First-principles data

Compound; Symmetry; System; Method; Result
rhombohedral ZrTe2; R-3m; under biaxial strain of -0.5% in the (0001) plane; HSE06+D3(BJ); minimum optical phonon frequency ω_min at the Γ point (imaginary modes negative) 104.9 1/cm
gamma-MoC; P-6m2; +3% biaxial strain in the (10-10) plane; LDA; minimum optical phonon frequency ω_min at the Γ point (imaginary modes negative) 476.7 1/cm
tetragonal SrPdCuGe2; I-4m2; -; PET-OMAD-S (machine-learned potential); minimum optical phonon frequency ω_min at the Γ point (imaginary modes negative) 53.07 1/cm
cubic Mg2PtCu; Fm-3m; -; GGA-PBEsol; "minimum optical phonon frequency ω_min at the Γ point (imaginary modes negative) 96.50 1/cm; electron-phonon coupling constant λ 0.315; mean free path of electrons at 300 K 16.53 nm"
Mg3CdTeS3; R3m; +1% uniaxial strain along [11-20], other dimensions held; r²SCAN; "minimum optical phonon frequency ω_min at the Γ point (imaginary modes negative) 65.27 1/cm; mean electronic dielectric constant ε_∞ 4.547; n_∞ (orientational average) 2.132"
cubic NaCaIrH6; F-43m; -; LDA; "minimum optical phonon frequency ω_min at the Γ point (imaginary modes negative) 171.6 1/cm; mean electronic dielectric constant ε_∞ 4.238; n_∞ (orientational average) 2.059; double refraction (n_e − n_o) 0.000"
monoclinic TiZrSnS6; Cm; under biaxial strain of -1.6% in the (001) plane; r²SCAN+D3(BJ); minimum optical phonon frequency ω_min at the Γ point (imaginary modes negative) 47.17 1/cm
tetragonal LaCdAsO; P4/nmm; in the unit cell of LaZnAsO; HSE; minimum optical phonon frequency ω_min at the Γ point (imaginary modes negative) 66.60 1/cm